When the ScAg$_8$Zn$_2$ (110) surface in C2/m, No. 12 (film thickness 7.9 Å) is calculated with DFT (LDA), the calculated band gap is 0.00 eV. We ran DFT-PBEsol on FePd$_5$Cu$_6$ in Immm, No. 71 and found that its longitudinal speed of sound in a polycrystal is 4.914 km/s, its transverse speed of sound in a polycrystal is 2.241 km/s and its elastic Debye temperature is 321.3 K. We ran PBEsol+DMFT on V substituting for Sn in ZnSnSb2 in I-42d (1 in 8) and found that its largest lasting moment of a d shell in the paramagnet is 3.143 μB and its largest instantaneous moment of a d shell is 3.422 μB. When a film, in (100) orientation, of indium monophosphide (thickness of about 14 Å, with substitution of the outermost P by As) is calculated with hybrid DFT (HSE06), the calculated band gap is 1.59 eV.